Computed values

A substitutional Lu impurity at the Hf site next to a substitutional Ta impurity at the Hf site in monoclinic HfO₂ in P2₁/c, No. 14 (charge +1, spin 1/2, about C1 symmetry, nucleus: Hf with 7 O at 2.03 to 2.29 Å, 2.14 Å from the atom with the most spin) was studied in HSE06 (remark: the isotropic part lacks core polarization), where its smallest-magnitude principal value of the ¹⁷⁷Hf hyperfine tensor equals -16.9 MHz, its ¹⁷⁷Hf principal hyperfine coupling constant (middle by magnitude) equals -17.9 MHz and its ¹⁷⁷Hf principal hyperfine coupling constant (largest in magnitude) equals -19.8 MHz.